Computed values

Q: What does WC give for Hf6PtAl2 in P-62m (remark: doubtful: it includes the strain energy of another functional's geometry)?
A: The formation energy is -0.47 eV/atom.

Task: estimate the MS0 result for Ta2Mn2FeAl in Cmcm (remark: doubtful: it includes the strain energy of another functional's geometry).
Answer: formation energy -0.24 eV/atom

Q: What does r2SCAN give for BiScBa$_2$O$_6$ in Fm-3m, No. 225?
A: The formation energy is -2.71 eV/atom.

Task: estimate the r2SCAN result for Cd4Bi2O in I4/mmm.
Answer: formation energy -0.20 eV/atom

Task: estimate the MACE-MPA-0+D3(BJ) (machine-learned potential) result for BiSb$_3$P$_4$S$_4$ in P1, No. 1.
Answer: formation energy -0.08 eV/atom

Q: What does mBEEF give for ordered W$_3$Se$_{0.5}$S$_{1.5}$ in Amm2, No. 38 (remark: doubtful: it includes the strain energy of another functional's geometry)?
A: The formation energy is 0.12 eV/atom.

Task: estimate the MS1 result for RbFeCl3 in Pm-3m.
Answer: formation energy -1.29 eV/atom

Q: What does MACE-MPA-0 (machine-learned potential) give for Fe$_2$VS$_4$ in Cm, No. 8?
A: The formation energy is -0.60 eV/atom.

Q: What does HSE06 give for Cs4Au2PAs in Amm2?
A: The formation energy is -0.51 eV/atom.

Q: What does PBEsol give for Al$_4$GaInP$_2$As$_4$ in C2/m, No. 12?
A: The formation energy is -0.19 eV/atom.

Task: estimate the PET-OMat-S (machine-learned potential) result for ordered Zr$_{0.5}$Ti$_{0.5}$FeIrGa in I222, No. 23.
Answer: formation energy -0.52 eV/atom

Q: What does MACE-MPA-0 (machine-learned potential) give for ordered In$_{0.5}$Ga$_{0.5}$P in P3m1, No. 156?
A: The formation energy is -0.29 eV/atom.